Simulation summary

HSE06 predicts that Sc$_{6}$Te$_{3}$S$_{2}$ (space group C2, No. 5) (remark: doubtful: the cell and its end members may not have kept one structure) has an energy of mixing from Sc6S5 and Sc6Te5 in the C2/m structure of 33.31 meV/atom.